Simulation summary

Within HSE06 ΔSCF on r²SCAN+rVV10 geometries, a C atom (in C8H21N2Sn; bonded to 3 H and C; one of 3 alike) of the adsorbed product of the step O-H* + Sn(tBu)(NMe2)3 → O-Sn(tBu)(NMe2)2* + HNMe2 on hydroxylated wurtzite ZnO(0001), with 5.6 bridging OH per nm² (coverage 0.92 per nm²) (remark: its lab check passed, but had no case like this; the slab has an unscreened polarization field; the slab's own field lowers the top's lines by roughly 0.2 eV against the substrate's; the product may have lower forms) is found to have a core-level C 1s binding energy (from the vacuum level of the adsorbate-free surface, calibrated to one measured line) of 288.36 eV.
A C atom (bonded to 3 H and Al; one of 2 alike) of intact adsorbed AlMe2Cl on fully dehydroxylated α-quartz SiO2(0001) face with surface siloxane bridges (adsorption density 0.70 nm⁻²) was studied in PBEsol ΔSCF on r²SCAN+rVV10 geometries (remark: its lab check passed, but had no case like this), where its core-level C 1s binding energy (from the vacuum level of the adsorbate-free surface, calibrated to one measured line) equals 288.54 eV.
A C atom (in a molecule with no bond to the surface; bonded to 2 H and 2 C; one of 4 alike) of intact adsorbed HexSH on Si(100)-(2×1):H,OH with one of each on every dimer and all OH along the same edge of the row (adsorption density 0.85 nm⁻²) was studied in HSE06 ΔSCF on r²SCAN+rVV10 geometries (remark: its lab check passed, but had no case like this; the surface is metastable, as it has a lower form), where its core-level C 1s binding energy (from the vacuum level of the adsorbate-free surface, calibrated to one measured line) equals 289.20 eV.
A C atom (bonded to 2 H, C and Zn, and to Al of the surface; C-C 1.55 Å, C-Zn 1.98 Å, C-surface Al 2.27 Å) of intact adsorbed ZnEt2 on AlN(0001), with three F for every four top Al atoms (coverage 1.00 per nm²) was studied in r²SCAN ΔSCF on r²SCAN+rVV10 geometries (remark: its lab check passed, but had no case like this; the slab has an unscreened polarization field; the slab's own field lowers the top's lines by roughly 0.55 eV against the substrate's; at best metastable, as a reacted form is lower; a bond of the surface opens), where its core-level C 1s binding energy (from the vacuum level of the adsorbate-free surface, calibrated to one measured line) equals 290.98 eV.